Computed values

[r²SCAN on HSE06 geometries] diamond-cubic Ge (space group Fd-3m), As on Ge's site next to a vacancy of Ge, at the measured lattice, charge 0, spin 1/2, about Cs symmetry, nucleus: Ge with 4 Ge at 2.44 to 2.48 Å, 2.48 Å from the atom with the most spin, mean of 2 alike (remark: probably depends on the cell's size; sensitive to the k-mesh; rough, as it's sensitive to the k-mesh; the isotropic part lacks core polarization): isotropic ⁷³Ge hyperfine coupling a = -7.87 MHz, axial ⁷³Ge hyperfine coupling b (A∥ = a + 2b) = -2.28 MHz
[r²SCAN on HSE06 geometries] α-quartz GeO2 (space group P3121), complex of a substitutional Y impurity at the Ge site and a substitutional Si impurity at the Ge site, charge 0, spin 1/2, about C1 symmetry, nucleus: Ge with 4 O at 1.73 to 1.74 Å, 4.42 Å from the atom with the most spin (remark: a lower, rearranged state exists; the isotropic part lacks core polarization): isotropic ⁷³Ge hyperfine coupling a = 1.02 MHz, axial ⁷³Ge hyperfine coupling b (A∥ = a + 2b) = -0.03 MHz